rhombohedral Fe4 Ge1 O8(0001) [R3m] by r2SCAN meta-GGA => surface energy γ 0.92 J m-2